Simulation summary

RPBE run on diffusion of the pair of substitutional Cu and a vacancy on Ti sites along the Σ3 (111)[1-10] symmetric tilt grain boundary in rock-salt TiN (remark: not checked against measurements) finished: segregation energy from the same defect in bulk TiN (negative if bound) = 0.15 eV